First-principles data

Calculations on Li<sub>2</sub>GeSTe<sub>2</sub> (P3m1, trigonal) with DFT-HSE06 yield a near-Fermi-level density of states (DOS, window half-width ≈ 0.2 eV) of 0.363 states/eV per atom.
Calculations on V4MoAl (P4/mmm) with HISS yield a near-Fermi-level density of states (DOS, window half-width ≈ 0.2 eV) of 0.531 states/eV per atom.